Calculated properties

diamond (carbon) / DFT-PBE / average electronic part of the relative permittivity 5.750 / directionally averaged long-wavelength refractive index 2.398 / double refraction (ne − no) 0.000 [experimental value: electronic permittivity = 5.5 (diamond), refractive index = 2.419 (diamond, at 589 nm, yellow light); C (graphite, P63/mmc): size of the birefringence = 0.5 (single crystal)]